Computed values

Calculations on the gas-phase reaction HfH2 → HfH + H with a collision-limit estimate on ωB97M(2)//PBE0-D3(BJ) (remark: not checked against measurements; spin-orbit coupling is treated only roughly) yield a log10 of an upper bound on the high-pressure rate constant in s⁻¹ (200 °C) of -16.6, a log10 of an upper bound on the high-pressure rate constant in s⁻¹ (300 °C) of -11.0 and a log10 of an upper bound on the high-pressure rate constant in s⁻¹ (400 °C) of -7.0.

Calculations on the gas-phase reaction Pt(CO)3(PMe3) → Pt(CO)3 + PMe3 with a collision-limit estimate on ωB97M(2)//PBE0-D3(BJ) (remark: not checked against measurements) yield a log10 of an upper bound on the high-pressure rate constant in s⁻¹ (200 °C) of 5.2, a log10 of an upper bound on the high-pressure rate constant in s⁻¹ (300 °C) of 7.6 and a log10 of an upper bound on the high-pressure rate constant in s⁻¹ (400 °C) of 9.2.